DFT results

1. (11-20) Y<sub>4</sub>ZnC<sub>2</sub>Bi surface in P-6m2, 5.4 Å film: GGA-PBEsol workfunction 3.22 eV
2. Sc10Ge3As3 in P-62m, neutral Ge-on-As antisite, 32-atom cell: MS2 DOS near E<sub>F</sub> (about ±0.4 eV) 0.670 states/eV per atom
3. (0001) NiSn<sub>3</sub> surface in P6<sub>3</sub>/m, 7.9 Å film: r2SCAN+rVV10 (remark: doubtful: it includes the strain energy of another functional's geometry) surface formation energy 0.76 J/m2
4. Sc<sub>3</sub>Au<sub>2</sub>Ga<sub>4</sub> in C2/m, Si<sub>Ga</sub> (next to 1 Au and 2 Ga), 1 in 16: DFT-LDA DOS near E<sub>F</sub> (about ±0.4 eV) 0.486 states/eV per atom
5. Ta<sub>2</sub>Si in I4/mcm: DFT-LDA DOS near E<sub>F</sub> (about ±0.4 eV) 0.605 states/eV per atom
6. (100) Sr<sub>2</sub>OTe surface in Cmcm, 10.6 Å film: r2SCAN meta-GGA IP 3.68 eV
7. (11-20) Ba<sub>2</sub>CdZnO<sub>2</sub>S<sub>2</sub> surface in P3m1, 6.1 Å film: r2SCAN meta-GGA IP 4.68 eV
8. ordered Cd<sub>0.875</sub>Hg<sub>0.125</sub>O in Cmmm: HSE06+D3(BJ) (remark: doubtful: it includes the strain energy of another functional's geometry) E<sub>mix</sub> (ref. HgO and CdO, both Pnma) 21.09 meV/atom
9. (100) MnFeSn<sub>4</sub> surface in I422, 12.9 Å film: GGA-PBEsol workfunction 4.32 eV
10. LaIr<sub>2</sub>GaGe in P4/nmm: HSE06 hybrid DFT (remark: doubtful: it includes the strain energy of another functional's geometry) formation energy from the elements -0.92 eV atom⁻¹
11. Sr<sub>2</sub>OsO<sub>6</sub> in P-3, V<sub>Sr</sub><sup>×</sup>, 27-atom cell: r2SCAN meta-GGA calculated maximum bandgap in the neighbourhood of the Fermi energy 1.166 eV, calculated E<sub>gap</sub> (HOMO-LUMO) 1.166 eV
12. YLuSc2O6 in R3, neutral Sc interstitial, 40-atom cell, from the pure elements: TM (remark: doubtful: it includes the strain energy of another functional's geometry) E<sub>f</sub> 3.46 eV